1. zinc-blende boron nitride, Ni on the B site, charge -1, spin 1, about Cs symmetry, nucleus: B with 4 N at 1.51 to 1.59 Å, 2.58 Å from the atom with the most spin, mean of 2 alike: hybrid DFT (HSE06) ¹¹B quadrupolar coupling constant CQ -0.58 MHz, electric field gradient asymmetry parameter 0.44, spin density integrated over the atom's Voronoi cell 0.004 electrons, s-orbital spin population in the atom's PAW sphere -0.001 electrons, p contribution to the site's PAW-sphere spin magnetisation -0.003 electrons
2. wurtzite AlN (P63mc), B on Al's site next to O on N's site, charge 0, spin 1/2, about Cs symmetry, nucleus: B with 3 N at 1.59 to 1.60 Å and 1 Al at 2.46 Å, part of the defect and with the most spin: hybrid DFT (HSE06) ¹¹B quadrupolar coupling constant CQ -0.06 MHz, spin density integrated over the atom's Voronoi cell 0.488 electrons, s-orbital spin population in the atom's PAW sphere 0.032 electrons, p contribution to the site's PAW-sphere spin magnetisation 0.242 electrons